{"compound": "MoSeTe", "space_group": "Pmn2_1, orthorhombic", "system": "two-dimensional crystal, 1-layer-thick film", "method": "DFT (r2SCAN)", "remark": "doubtful: it includes the strain energy of another functional's geometry", "formation energy [eV/atom]": -0.42}
{"compound": "ordered TlSe0.5S0.5", "space_group": "Ima2, orthorhombic", "method": "DFT-PBEsol", "formation energy [eV/atom]": -0.23}